Simulation summary

Formula & Space group & Case & Functional & Result \\
\hline
Ga₂MgGeN₄ & I-42m & - & DFT (PBEsol) & calculated direct gap E_g,dir 2.114 eV \\
sodium iridium telluride (NaIrTe₂) & P-3m1 & - & rSCAN & calculated direct gap E_g,dir 1.046 eV \\
CdZn4S2Te3 & R3m & +1.6% biaxial strain in the (10-10) plane, other dimensions held & r2SCAN meta-GGA & calculated direct gap E_g,dir 0.760 eV \\
ZnCd₃Se₃Te & Cm & - & GLLB-SC & calculated direct gap E_g,dir 1.084 eV \\
scandium gallium aluminum nitride (ScGaAl₂N₄) & Cmmm & biaxially strained by +1% in the (100) plane & B3PW91 & calculated direct gap E_g,dir 3.911 eV \\
francium yttrium selenide (FrYSe₂) & R-3m & uniaxial strain ∥ [11-20]: +0.8% & HSE06 hybrid DFT & calculated direct gap E_g,dir 3.019 eV; energy relative to the unstrained structure 0.362 meV per atom; axial stress under uniaxial loading (tensile positive) 0.439 GPa \\
Cd₄S₃Se & Cm & - & HISS & calculated direct gap E_g,dir 2.302 eV \\
indium gallium telluride (InGaTe₃) & Cmc2₁ & uniaxial strain ∥ [100]: +1.5% & HSE06+D3(BJ) & calculated direct gap E_g,dir 1.067 eV; energy relative to the unstrained structure 1.304 meV per atom; axial stress under uniaxial loading (tensile positive) 0.896 GPa \\